Within DFT (PBE), Fe2SSe (P21/m) (-1% uniaxial strain along [100]) is found to have a maximum first-shell bond length around iron of 2.768 Å and an average strain perpendicular to the loading direction of 0.396 %. Co3Fe5 (C2/m) (+2.4% (001) biaxial strain) was studied in DFT (PBEsol), where its maximum first-shell bond length around iron equals 2.486 Å and its strain perpendicular to the (001) plane equals -1.757 %. Fe4Se3Te (Pmm2) (+1% (001) biaxial strain) was studied in DFT (PBEsol), where its maximum first-shell bond length around iron equals 2.592 Å and its strain perpendicular to the (001) plane equals -0.746 %. Within DFT (PBE), Co2Fe3Ni7 (Pmmm) (-2% (001) biaxial strain) is found to have a maximum first-shell bond length around iron of 2.529 Å and a strain perpendicular to the (001) plane of 2.330 %. Within DFT (PBEsol), Fe3Ni2 (Fmmm) (-0.5% (001) biaxial strain) is found to have a maximum first-shell bond length around iron of 3.028 Å and a strain perpendicular to the (001) plane of 0.445 %. orthorhombic iron diselenide (under uniaxial strain of +2.4% in the [010] direction) was studied in DFT (PBE) (remark: doubtful), where its maximum first-shell bond length around iron equals 2.408 Å and its average strain perpendicular to the loading direction equals -0.301 %. CoFe3Ni5Pt3 (Pmm2) (+2% (001) biaxial strain) was studied in DFT (PBEsol), where its maximum first-shell bond length around iron equals 2.605 Å and its strain perpendicular to the (001) plane equals -2.204 %. Within DFT (LDA), B2Fe3Ni (Fmm2) (-1% (001) biaxial strain) is found to have a maximum first-shell bond length around iron of 2.667 Å and a strain perpendicular to the (001) plane of 1.094 %. lanthanum ferrite (Pnma) (+1.5% (010) biaxial strain) was studied in DFT (PBEsol), where its maximum first-shell bond length around iron equals 1.963 Å and its strain perpendicular to the (010) plane equals -1.190 %. Fe2GeSi (P21) (under 3 GPa) was studied in DFT (PBE), where its maximum first-shell bond length around iron equals 2.831 Å and its volume strain εV equals -1.567 %. MnFe2Pt (Pmm2) (+1% biaxial strain in the (100) plane) was studied in DFT (PBE), where its maximum first-shell bond length around iron equals 3.053 Å. Within DFT (PBEsol), FeNi (Pmmn) (+2% (001) biaxial strain) is found to have a maximum first-shell bond length around iron of 2.554 Å and a strain perpendicular to the (001) plane of -1.550 %. Within DFT (PBEsol), CoFe4Ni2Pd (Amm2) (+1.5% (001) biaxial strain) is found to have a maximum first-shell bond length around iron of 2.660 Å and a strain perpendicular to the (001) plane of -1.233 %. Within DFT (PBE), Co2Fe3Ni (Cmmm) is found to have a maximum first-shell bond length around iron of 3.018 Å. FeMnNiO4 (Imma) was studied in DFT (PBEsol), where its maximum first-shell bond length around iron equals 1.897 Å. β-iron monoboride (-2.25% (001) biaxial strain) was studied in DFT (PBE), where its maximum first-shell bond length around iron equals 2.193 Å and its strain perpendicular to the (001) plane equals 1.950 %. Within DFT (PBEsol), Fe2NiPt (Cmmm) (+3% (010) biaxial strain) is found to have a maximum first-shell bond length around iron of 2.686 Å and a strain perpendicular to the (010) plane of -3.013 %. goethite (FeHO2) (under uniaxial strain of +0.5% in the [100] direction) was studied in DFT (PBE), where its maximum first-shell bond length around iron equals 2.163 Å and its average strain perpendicular to the loading direction equals -0.153 %. Within DFT (PBE), Zr4Mo5Fe3 (C2/m) (+1% uniaxial strain along [010]) is found to have a maximum first-shell bond length around iron of 2.639 Å and an average strain perpendicular to the loading direction of -0.340 %. Within DFT (PBEsol), C2Fe3Ni3 (C2) (under uniaxial strain of -3% in the [001] direction) is found to have a maximum first-shell bond length around iron of 1.884 Å and an average strain perpendicular to the loading direction of 1.084 %. Within DFT (PBE), CoCuFe2 (P2/m) (+3.6% (001) biaxial strain) is found to have a maximum first-shell bond length around iron of 2.636 Å and a strain perpendicular to the (001) plane of -2.149 %. AsFeSb (Pmn21) (-0.5% (001) biaxial strain) was studied in DFT (PBE), where its maximum first-shell bond length around iron equals 2.579 Å and its strain perpendicular to the (001) plane equals 0.170 %. Within DFT (PBE), Al3Fe2Ga3 (P2/m) (+0.5% (001) biaxial strain) is found to have a maximum first-shell bond length around iron of 2.774 Å and a strain perpendicular to the (001) plane of -0.341 %. FeNbSe4 (Cm) (+1% biaxial strain in the (100) plane) was studied in PBE+D3(BJ), where its maximum first-shell bond length around iron equals 2.436 Å and its strain perpendicular to the (100) plane equals -0.730 %. Fe3Co5 (Pmm2) (-1.5% uniaxial strain along [001]) was studied in DFT (PBE), where its maximum first-shell bond length around iron equals 2.458 Å and its average strain perpendicular to the loading direction equals 0.426 %. F6Fe2LiNa (Amm2) (under uniaxial strain of +2% in the [001] direction) was studied in DFT (PBEsol), where its maximum first-shell bond length around iron equals 2.078 Å and its average strain perpendicular to the loading direction equals -0.627 %. CoFe3 (Cmmm) (under uniaxial strain of -3% in the [010] direction) was studied in DFT (PBE), where its maximum first-shell bond length around iron equals 2.491 Å and its average strain perpendicular to the loading direction equals 0.891 %. FeMnPt2 (Pmmm) (under uniaxial strain of -1.6% in the [010] direction) was studied in DFT (PBE), where its maximum first-shell bond length around iron equals 2.796 Å and its average strain perpendicular to the loading direction equals 0.631 %. Within DFT (PBE), Co2Fe2MnNi7 (Pmmm) (-3% (001) biaxial strain) is found to have a maximum first-shell bond length around iron of 2.532 Å and a strain perpendicular to the (001) plane of 3.474 %. Within DFT (PBEsol), FeNiPdPt (Pmmm) (-1.5% (010) biaxial strain) is found to have a maximum first-shell bond length around iron of 2.688 Å and a strain perpendicular to the (010) plane of 1.698 %. Within DFT (LDA), HfFe6Ga6 (Immm) (+3% biaxial strain in the (001) plane) is found to have a maximum first-shell bond length around iron of 2.603 Å and a strain perpendicular to the (001) plane of -1.783 %. B2FeNi (Pmn21) (-2.4% (001) biaxial strain) was studied in DFT (PBE), where its maximum first-shell bond length around iron equals 2.180 Å and its strain perpendicular to the (001) plane equals 2.228 %.